formula  functional  remark  thermodynamic energy threshold E$_{thr}$ at 0 K [eV]
gas-phase DI channel e⁻ + TeOCl$_{2}$ → 2e⁻ + TeCl$_{2}$⁺ + O  PBE0-D3(BJ)//ωB97X-D3(BJ)  not checked against measurements  12.34